With r2SCAN, we obtain for a (100) slab of NdNi₂Ge₂ (neodymium nickel germanide) [I4/mmm] (remark: on (100), nearest to Ni) a DFT-r2SCAN energy of side-by-side CH₄ dissociation products of -0.59 eV.

Calculations on Ag2Pt2O3 [I41/amd] with r2SCAN yield a net magnetic moment μ of 0.00 μ_B/atom.

With HSE06, we obtain for cristobalite-type boron phosphate [I-4] a theoretical min. direct gap of 9.76 eV.

With our DFT code (PBEsol), we obtain for Si: silicon with 3 O added, structure ab2281 a net change in energy since the start of -0.41 eV.

With r2SCAN, we obtain for intermetallic ErScIr₂ [Fm-3m] a density of 13.84 g/cm^3, a formation energy with respect to competing phases of 38 meV atom⁻¹ and a DOS(EF) of 0.31 per eV per atom.

With r2SCAN, we obtain for GaAs: GaAs with 3 As removed, in charge state −1, structure 10a554 a net change in energy since the start of -0.41 eV.

Calculations on BAs:Si (50% BP, [Si] = 10^17.5 cm⁻³, growth temperature 900 °C, anion share 0) with our DFT code (r2SCAN) (remark: an upper limit) yield a common logarithm of the compensating charge per cubic centimetre of 12.

With VASP (PBEsol), we obtain for Cu₂O containing 10^15.1 N atoms/cm³, grown at 700 °C and anion richness 1 (0 = anion-poor, 1 = anion-rich) an acceptor level EA of 0.145 eV.

Calculations on Mg3TeO6 [R-3] with HSE06 yield a theoretical band gap Eg of 5.10 eV.

Calculations on PbEuTe₂ (lead europium telluride) [P4/mmm] with r2SCAN+rVV10 yield a net magnetic moment μ of 0.00 μ_B/atom.

With our DFT code (PBEsol), we obtain for SiC: 4H-SiC with 3 H added and 1 Si removed, in charge state +1, structure 5352d0 a net change in energy since the start of -9.48 eV.

Calculations on Li3SrAlO4 [P1] with r2SCAN+rVV10 yield a net magnetic moment μ of 0.00 μ_B/atom.

Calculations on a (001) slab of La₂Ru₂Ge (lanthanum ruthenium germanide) [Immm] with r2SCAN yield an E_surf of 0.84 J/m^2.

Calculations on Tl2AgSeBr [Pnma] with HSE06+D3 yield a theoretical band gap Eg of 1.48 eV.

With r2SCAN, we obtain for TlGdO₂ (thallium gadolinium oxide) [R-3m] a theoretical band gap Eg of 1.89 eV.

With r2SCAN, we obtain for LiInSiO4 [Pnma] a theoretical band gap Eg of 4.00 eV.